DFT results

[HSE06 ΔSCF on r²SCAN geometries] cubic BN in F-43m, v_N-Be_B, charge +2, atom: B with 3 N at 1.46 to 1.47 Å, 1.9 Å from the defect (remark: such values missed their lab check, which had only other elements): B 1s core-level shift (CLS) referenced to the ideal bulk crystal = 2.05 eV